First-principles data

Task: estimate the DFT (PBE) result for a (010) slab of GeSi2N4 (P21/m, monoclinic) (thickness t = 5.9 Å) (remark: doubtful: it includes the strain energy of another functional's geometry).
Answer: γ_surf 2.38 J/m²

Q: What does DFT (PBEsol) give for a (100) slab of LiTaO3 (lithium tantalum oxide) (Cmcm, orthorhombic) (thickness t = 6.6 Å)?
A: The γ_surf is 0.14 J/m².

Task: estimate the PET-OMat-S+D3(BJ) (machine-learned potential) result for a (110) slab of ordered RbCl0.5I0.5 (P4/mmm, tetragonal) (thickness t = 14.6 Å).
Answer: γ_surf 0.22 J/m²

Task: estimate the PBE+D2 result for a (110) slab of ordered Sc0.5In0.5N (P4/mmm, tetragonal) (thickness t = 11.4 Å) (remark: doubtful: it includes the strain energy of another functional's geometry).
Answer: γ_surf 1.39 J/m²

Q: What does PBE+D4 give for a (001) slab of intermetallic LiAg (I41/amd, tetragonal) (thickness t = 6.0 Å) (remark: doubtful: it includes the strain energy of another functional's geometry)?
A: The γ_surf is 0.91 J/m².

Task: estimate the MEAM (force field) result for the (0001) surface of MnCo2 (P-3m1) (5.9 Å film).
Answer: γ_surf 1.79 J/m²

In the lab, Co (Fm-3m) shows a mean surface energy of 1.95 J/m² (solid at melting point).
Q: What does DFT (PBEsol) give for the (111) surface of Co (Fm-3m) (4.0 Å film)?
A: The γ_surf is 2.42 J/m².

Q: What does DFT (PBEsol) give for a (110) slab of zircon-type BiVO4 (thickness t = 10.5 Å) (remark: doubtful: it includes the strain energy of another functional's geometry)?
A: The γ_surf is 0.54 J/m².